Calculated properties

zirconium dialuminide in P6222, No. 180, in the ZrSi2 lattice | rev-vdW-DF2 | density of states N(E) averaged over approximately EF ± 0.2 eV 1.229 states/eV per atom
TiRuRhIn in F-43m | MS2 | density of states N(E) averaged over approximately EF ± 0.2 eV 0.136 states/eV per atom
Sc2GaSb in Cmcm, -2.4% uniaxial strain along [001] | PBEsol | density of states N(E) averaged over approximately EF ± 0.2 eV 0.535 states/eV per atom | energy relative to the unstrained structure 3.301 meV/atom | uniaxial tensile stress (negative in compression) -1.825 GPa
ZrNb2Si2C5 in P3m1 | HSE06 | density of states N(E) averaged over approximately EF ± 0.2 eV 0.264 states/eV per atom
TaFeGa5 in P4/mmm, No. 123 | LDA (remark: doubtful: the k-mesh, or the interpolation on it, may be too coarse) | density of states N(E) averaged over approximately EF ± 0.2 eV 0.501 states/eV per atom
V2FeC2 in Cmc21, No. 36 | LDA | density of states N(E) averaged over approximately EF ± 0.2 eV 0.876 states/eV per atom | spin polarization ratio near the Fermi energy -11.79 % | largest local magnetic moment (spin contribution) 0.887 μB
Mn4Fe2GaSn in Pmmm, No. 47 | PBEsol | density of states N(E) averaged over approximately EF ± 0.2 eV 0.881 states/eV per atom | spin polarization ratio near the Fermi energy 14.15 % | isotropic shear modulus μ (Hill approximation) 60.33 GPa | E_VRH 161.2 GPa | largest local magnetic moment (spin contribution) 2.256 μB | ν_VRH 0.336
Mo3PtB4 in Pmmm, No. 47 | PBEsol | density of states N(E) averaged over approximately EF ± 0.2 eV 0.476 states/eV per atom
Nb6Cr2Sn in Imm2, -3% biaxial strain in the (001) plane | LDA | density of states N(E) averaged over approximately EF ± 0.2 eV 1.032 states/eV per atom
CrIrPd6 in P4/mmm | PBEsol (remark: doubtful) | density of states N(E) averaged over approximately EF ± 0.2 eV 1.399 states/eV per atom | spin polarization ratio near the Fermi energy 21.33 % | isotropic shear modulus μ (Hill approximation) 82.38 GPa | E_VRH 218.9 GPa | C11 362.0 GPa | C12 108.3 GPa
UAuC2 in P4/nmm | PBEsol | density of states N(E) averaged over approximately EF ± 0.2 eV 1.175 states/eV per atom | spin polarization ratio near the Fermi energy 31.86 % | largest local magnetic moment (spin contribution) 0.854 μB
Pt4Ni5 in I4/mmm, No. 139, (001) biaxial strain, ε = +0.8% | PBEsol | density of states N(E) averaged over approximately EF ± 0.2 eV 1.675 states/eV per atom | spin polarization ratio near the Fermi energy -52.91 % | largest local magnetic moment (spin contribution) 0.753 μB | energy relative to the unstrained structure 1.281 meV/atom | ⟨σ∥⟩ (tension positive) 2.146 GPa
YbCoIn2 in Cmcm, No. 63 | r2SCAN (remark: doubtful) | density of states N(E) averaged over approximately EF ± 0.2 eV 2.033 states/eV per atom
LaLu5IrS2 in Amm2 | r2SCAN | density of states N(E) averaged over approximately EF ± 0.2 eV 0.824 states/eV per atom
Hf2CoCu3Al2 in P3m1, No. 156, uniaxial strain ε = +0.8% along [11-20] | HSE06 | density of states N(E) averaged over approximately EF ± 0.2 eV 0.406 states/eV per atom | energy relative to the unstrained structure 0.557 meV/atom | uniaxial tensile stress (negative in compression) 1.496 GPa
Pb2TaO4 in I4/mmm, No. 139, in the Ba2TaO4 lattice | LDA | density of states N(E) averaged over approximately EF ± 0.2 eV 0.409 states/eV per atom
TiNiCu4Al2 in Pmmm, -1% biaxial strain in the (010) plane | HSE06 | density of states N(E) averaged over approximately EF ± 0.2 eV 0.399 states/eV per atom
Au3BiS4 in C2/m, No. 12 | MS-B86bl | density of states N(E) averaged over approximately EF ± 0.2 eV 0.164 states/eV per atom
PdPtZnTe6 in P312, on the lattice of PdPtNiTe6 | r2SCAN | density of states N(E) averaged over approximately EF ± 0.2 eV 0.443 states/eV per atom
Sc3S4 in C2/m, No. 12, -2.25% (010) biaxial strain, out-of-plane dimension fixed | PBEsol | density of states N(E) averaged over approximately EF ± 0.2 eV 0.263 states/eV per atom | energy relative to the unstrained structure 11.52 meV/atom | ⟨σ∥⟩ (tension positive) -4.300 GPa
LuScNi2Ga4 in Amm2, No. 38 | WC | density of states N(E) averaged over approximately EF ± 0.2 eV 0.375 states/eV per atom
Pd3In in Pm-3m, No. 221 | HSE12 | density of states N(E) averaged over approximately EF ± 0.2 eV 0.339 states/eV per atom | average Fermi velocity 7.919 10⁵ m/s
LaZrN2 in R-3m, No. 166, (0001) biaxial strain, ε = +1.5% | WC | density of states N(E) averaged over approximately EF ± 0.2 eV 0.274 states/eV per atom | average Fermi velocity 7.281 10⁵ m/s
niobium disulfide in R-3m, No. 166 | r2SCAN+SOC | density of states N(E) averaged over approximately EF ± 0.2 eV 0.617 states/eV per atom | average Fermi velocity 4.361 10⁵ m/s